Calculated properties

According to rev-vdW-DF2, the surface dissociation step Al(CH3)2Cl* + * → Al(CH3)2* + Cl* on Al/Ni-terminated NiAl(110) (remark: the saddle has no imaginary mode on a rigid slab) has a r(Al···Cl) of the scissile bond in the transition structure of 3.52 Å, a Bader charge on the adsorbate in the transition state (net) of -0.23 e and a ΔZPE‡ (forward) of -0.02 eV.
According to rev-vdW-DF2, the surface reaction AlHCl2_ads → AlHCl_ads + Cl_ads on single-crystal Co(0001) (remark: the path may not begin at the reactant's pose) has a r(Al···Cl) of the scissile bond in the transition structure of 2.96 Å, a magnitude of the TS imaginary frequency with the slab atoms held fixed of 22 cm⁻¹, a Bader charge on the adsorbate in the transition state (net) of -0.02 e and a ΔZPE‡ (forward) of 0.00 eV.
At the rev-vdW-DF2 level, the surface reaction AlCl2_ads → AlCl_ads + Cl_ads on single-crystal Ni(111) shows a r(Al···Cl) of the scissile bond in the transition structure of 2.40 Å, a magnitude of the TS imaginary frequency with the slab atoms held fixed of 39 cm⁻¹, a Bader charge on the adsorbate in the transition state (net) of 0.50 e and a ΔZPE‡ (forward) of -0.01 eV.
According to rev-vdW-DF2, the reaction AlCl3* → AlCl2* + Cl* on Rh(211) (remark: it probably has a faster way to split) has a r(Al···Cl) of the scissile bond in the transition structure of 2.52 Å, a magnitude of the TS imaginary frequency with the slab atoms held fixed of 64 cm⁻¹, a Bader charge on the adsorbate in the transition state (net) of 0.27 e and a ΔZPE‡ (forward) of -0.01 eV.
At the rev-vdW-DF2 level, the surface reaction AlCl2_ads → AlCl_ads + Cl_ads on single-crystal W(110) shows a r(Al···Cl) of the scissile bond in the transition structure of 2.55 Å, a magnitude of the TS imaginary frequency with the slab atoms held fixed of 69 cm⁻¹, a Bader charge on the adsorbate in the transition state (net) of 0.08 e and a ΔZPE‡ (forward) of -0.01 eV.
According to rev-vdW-DF2, Al–Cl scission in adsorbed Al(CH3CH(CH2)CH3)2Cl yielding surface-bound Al(CH3CH(CH2)CH3)2 and Cl fragments on Al/Ir-terminated IrAl(110) (remark: the saddle has no imaginary mode on a rigid slab; the saddle is mainly another motion than the bond's breaking) has a r(Al···Cl) of the scissile bond in the transition structure of 3.99 Å, a Bader charge on the adsorbate in the transition state (net) of 0.09 e and a ΔZPE‡ (forward) of 0.00 eV.
According to rev-vdW-DF2, the surface dissociation step Al(CH3)Cl* + * → Al(CH3)* + Cl* on Al/Co-terminated CoAl(110) has a r(Al···Cl) of the scissile bond in the transition structure of 2.60 Å, a magnitude of the TS imaginary frequency with the slab atoms held fixed of 66 cm⁻¹, a Bader charge on the adsorbate in the transition state (net) of 0.33 e and a ΔZPE‡ (forward) of -0.01 eV.
According to rev-vdW-DF2, the surface reaction Al(CH3)2Cl_ads → Al(CH3)2_ads + Cl_ads on single-crystal Mo(110) (remark: it probably has a faster way to split) has a r(Al···Cl) of the scissile bond in the transition structure of 2.48 Å, a magnitude of the TS imaginary frequency with the slab atoms held fixed of 44 cm⁻¹, a Bader charge on the adsorbate in the transition state (net) of -0.32 e and a ΔZPE‡ (forward) of -0.01 eV.